Calculated properties

cubic LiCaNi4 (F-43m, no. 216) / r2SCAN / volume: 13.5 Å³/atom
cubic ScV2Os (Fm-3m, no. 225) / r2SCAN / largest atomic moment: 1.44 μB / magnetisation: 0.56 T / size of the spin polarisation at Fermi level: 52 %
monoclinic MnHf(BO3)2 (C2, no. 5) / r²SCAN+U / formation energy: -2.90 eV/atom
KBaBiF6 (P3) / HSE06 / calculated band gap: 6.92 eV
triclinic CsIn2NbSe6 (P1, no. 1) / HSEsol / net magnetic moment: 0.00 μB/atom
orthorhombic TbZrNiSb4 (Pmm2, no. 25), element: Ni / PBEsol, harmonic / lowest optical phonon at Γ (negative if imaginary) by PBEsol: 61 cm⁻¹ / highest phonon at Γ without the LO shift by PBEsol: 271 cm⁻¹ / lowest phonon among the waves that double the cell (negative if imaginary) by PBEsol: 36 cm⁻¹ / most imaginary phonon (negative, or 0 if there is none) by PBEsol: 0 cm⁻¹ / top of the phonon spectrum by PBEsol: 271 cm⁻¹ / mean phonon frequency by PBEsol: 129 cm⁻¹
cubic BiRhTe (P2_13, no. 198) / r2SCAN / density: 10.30 g/cm³ / energy above competing phases: -75 meV/atom / cohesive energy: 3.75 eV/atom; vs lab value: BiRhTe (pyrite type): density = 10.61 g/cm³ (298 K, X-ray density)
KCrV3O5 (Pm) / r²SCAN+U / density: 4.89 g/cm³ / energy above competing phases: 73 meV/atom
antifluorite Be2B / PBE / formation energy: 0.04 eV/atom; vs lab value: formation enthalpy = -16.7 kcal/mol (298 K)
tetragonal Mn2PdRhTe2 (P-4m2, no. 115) / r2SCAN / largest atomic moment: 4.22 μB / magnetisation: 0.88 T / size of the spin polarisation at Fermi level: 67 % / lead of parallel spins over the best other order: 52 meV per magnetic atom
tetragonal K4AsI (I4_1/amd, no. 141) / HSE06 / calculated band gap: 0.77 eV
rhombohedral Sr2Ni3Se2 (R-3m, no. 166) / r2SCAN / calculated band gap: 0.00 eV